Calculated properties

[LDA] Ti3Pt2PdIn2Al (Amm2): calculated energy band gap = 0.00 eV
[GGA-PBEsol] monoclinic NiAl₇ (C2/m, monoclinic): bulk elastic modulus = 102 GPa
[HSE] monoclinic Ti₃TaAl₄ (C2, monoclinic): calculated energy band gap = 0.00 eV
[HSE] Ti3NbAl2 (P-3m1): density of electronic states g(E) within roughly 0.2 eV on either side of the Fermi level = 0.750 states/eV per atom
[PBEsol+D3(BJ)] rhombohedral CaCdSe₂ (R-3m, rhombohedral), cell parameters taken from CaMgSe₂: calculated E_g (direct) = 2.307 eV
[GGA-PBEsol] rhombohedral Ag₃VS₃Se (R3m, rhombohedral) (remark: doubtful): effective mass of electrons = 4.08 m_0
[r²SCAN] monoclinic LaLuNSeF (C2/m, monoclinic): ε_∞ (isotropic average) = 5.389, directionally averaged long-wavelength refractive index = 2.321
[SevenNet-0 (machine-learned potential)] full-Heusler MnRh₂Si: lowest q = 0 optical phonon frequency ν_opt (minus sign if imaginary) = 119.6 cm-1
[PET-OMAD-S (machine-learned potential)] rhombohedral In₂Ga₂PAs₃ (R3m, rhombohedral) (remark: without LO-TO splitting): ω_max(Γ) = 318 cm-1
[PET-OMat-S (machine-learned potential)] cubic Mn₄Co₄BiSb₃ (P-43m, cubic): G_H = 42.75 GPa, polycrystalline Young's modulus (Hill) = 113.9 GPa, elastic tensor component C11 = 176.3 GPa, elastic tensor component C12 = 81.77 GPa, elastic tensor component C44 = 39.97 GPa, Poisson's ratio from the Hill-averaged bulk and shear moduli = 0.332
[GGA-PBEsol] tetragonal K₂TlVSe₄ (I-42m, tetragonal), at a pressure of 1.5 GPa: average volume per atom = 27.4 Å3/atom
[GGA-PBEsol] orthorhombic Ta₂NbSb (Ama2, orthorhombic): average volume per atom = 18.0 Å3/atom
[PET-OMat-S+D3(BJ) (machine-learned potential)] monoclinic In₃GaTeSeS₂ (Cm, monoclinic): G_H = 14.07 GPa, polycrystalline Young's modulus (Hill) = 36.08 GPa, highest Γ-point phonon frequency of the simulation cell = 295.1 cm-1, ΔH_mix relative to Ga₄TeSeS₂ (Cm) and In₄TeSeS₂ (Cm) = -1.809 meV per atom, Poisson's ratio from the Hill-averaged bulk and shear moduli = 0.282
[GGA-PBEsol] orthorhombic CsBrF₂ (Pnnm, orthorhombic), +1.5% equibiaxial strain in (010) (remark: without LO-TO splitting): ω_max(Γ) = 450 cm-1
[HSE] cubic Laves phase LaMg₂ (remark: without LO-TO splitting): ω_max(Γ) = 291 cm-1
[GGA-PBEsol] cubic MgAg₂In (Fm-3m, cubic): average volume per atom = 18.3 Å3/atom